DFT results

WRh2Cu in I4/mmm by MACE-MPA-0 (machine-learned potential) -> bulk modulus 264 GPa
IrNiCuAl in F-43m by N12 -> bulk modulus 201 GPa
HfNiSi4 in R-3m by PET-OMat-S (machine-learned potential) -> bulk modulus 132 GPa
RbAlBr3Cl3 in P1 by DFT (PBEsol) -> bulk modulus 5 GPa
AlYPd2 in P4/mmm by PET-OMat-S (machine-learned potential) -> bulk modulus 102 GPa
KCaCoH6 in F-43m by DFT (PBEsol) -> bulk modulus 41 GPa
GaAlTe3 in Cmc21 by rVV10 -> bulk modulus 31 GPa
CoSr2I6 in C2/m by rVV10 -> bulk modulus 23 GPa
W4NbMo3 in Cm by SevenNet-l3i5 (machine-learned potential) -> bulk modulus 273 GPa
Zn4SnSiO8 in F-43m by PET-OMAD-S (machine-learned potential) -> bulk modulus 169 GPa
Mg4AuGa in I422 by DFT (PBEsol) -> bulk modulus 58 GPa
InGa2N2As in Imm2 by PET-OMAD-S (machine-learned potential) -> bulk modulus 113 GPa
Pd3CuIn2 in P4/mmm by HSE12s -> bulk modulus 131 GPa
TiTaNb4N6 in P-6m2 by DFT (PBEsol) -> bulk modulus 337 GPa
AgNi2Co3 in P4/mmm by DFT (PBEsol) -> bulk modulus 201 GPa
Ti2WNi in P4/mmm by HSE06 hybrid DFT -> bulk modulus 183 GPa